Calculated properties

RuBe (Pm-3m, cubic); GGA-PBEsol; density 8.71 g/cm³; states at Fermi level 0.91 per eV per atom
B2 MgRh; GGA-PBEsol; density 7.21 g/cm³; states at Fermi level 0.57 per eV per atom
Rh3H8 (I4/mmm, tetragonal); r2SCAN meta-GGA; density 7.17 g/cm³; energy above competing phases -31 meV/atom; cohesive energy 3.21 eV/atom; states at Fermi level 0.13 per eV per atom
Mg2Ti4C3O3 (P-3m1, trigonal); r2SCAN meta-GGA; density 4.53 g/cm³; energy above competing phases 26 meV/atom; cohesive energy 6.43 eV/atom; states at Fermi level 0.22 per eV per atom
antiperovskite Lu3InN; GGA-PBEsol; density 11.02 g/cm³; states at Fermi level 0.36 per eV per atom
Mg3OsH8 (C2, monoclinic); r2SCAN meta-GGA; density 4.12 g/cm³; cohesive energy 2.98 eV/atom
K2Zr3O7 (P2_1/m, monoclinic); r²SCAN+rVV10; density 4.07 g/cm³; energy above competing phases 52 meV/atom; cohesive energy 6.57 eV/atom [experiment: K2Zr3O7 (pseudocubic): density 4.1 g/cm³ (293 K, pycnometry)]
K2NbSbO6 (I4/mmm, tetragonal); r2SCAN meta-GGA; density 5.13 g/cm³; energy above competing phases 22 meV/atom; cohesive energy 5.03 eV/atom
LiZn4As3 (Ibca, orthorhombic); r2SCAN meta-GGA; density 5.33 g/cm³; energy above competing phases 56 meV/atom; cohesive energy 2.33 eV/atom; states at Fermi level 0.04 per eV per atom
RhAu3Sn4 (P-3m1, trigonal); r²SCAN+rVV10; density 11.34 g/cm³; energy above competing phases 3 meV/atom; cohesive energy 4.13 eV/atom; states at Fermi level 0.30 per eV per atom
BeTa2Se2 (P-3m1); optB86b-vdW; density 9.51 g/cm³; energy above competing phases 192 meV/atom; states at Fermi level 0.28 per eV per atom
CsGaSe2 (C2/c, monoclinic); r2SCAN meta-GGA; density 4.28 g/cm³; energy above competing phases 13 meV/atom; cohesive energy 3.31 eV/atom
Cu4PS (R-3m, rhombohedral); r2SCAN meta-GGA; density 6.33 g/cm³; cohesive energy 3.79 eV/atom; states at Fermi level 0.346 per eV per atom
CaIn7Sn (Fmm2, orthorhombic); r2SCAN meta-GGA; density 6.68 g/cm³; cohesive energy 2.62 eV/atom; states at Fermi level 0.47 per eV per atom
ordered Mg0.8Zn0.2O (I4/mmm, tetragonal); r2SCAN meta-GGA; density 4.29 g/cm³; energy above competing phases 19 meV/atom; cohesive energy 4.94 eV/atom
Zr2TiSb3 (R-3m, rhombohedral); r²SCAN+rVV10; density 6.92 g/cm³; energy above competing phases 41 meV/atom; cohesive energy 4.93 eV/atom; states at Fermi level 0.71 per eV per atom